Crystal; Space group; Case; Method; Result
orthorhombic AgCu2MnSe4; Fmm2, orthorhombic; -; r2SCAN meta-GGA; "length of lattice vector a 8.009 Å; cell parameter along the b axis 8.017 Å; unit cell dimension c 11.11 Å; density 5.642 g/cm³; mean nearest-neighbour distance 2.410 Å"
monoclinic ordered Ta1.75Nb0.25C; Pm, monoclinic; -; DFT (PBEsol); V/N 13.6 Å³/atom
rhombohedral MgSc2SiO6; R-3, rhombohedral; -; r2SCAN meta-GGA; K0 158 GPa
SrTeSe2; P4mm; -; DFT (PBEsol); V/N 28.3 Å³/atom
BaPbHf2O6; Pmm2; +4.5% shear strain between [001] and [010]; r2SCAN meta-GGA; "total energy per atom referenced to zero strain 7.006 meV per atom; shear stress 3.475 GPa"
trigonal Sr3Mg2Ag2As4; P-3m1, trigonal; -; r2SCAN meta-GGA; directionally averaged hole effective mass (harmonic mean) 0.102 m_e
monoclinic TaPtSe3Te; Cm, monoclinic; -2% (100) biaxial strain; rev-vdW-DF2; V/N 23.1 Å³/atom
monoclinic CH3Cl; P21/c, monoclinic; -; PET-OMat-S+D3(BJ) (machine-learned potential); V/N 12.8 Å³/atom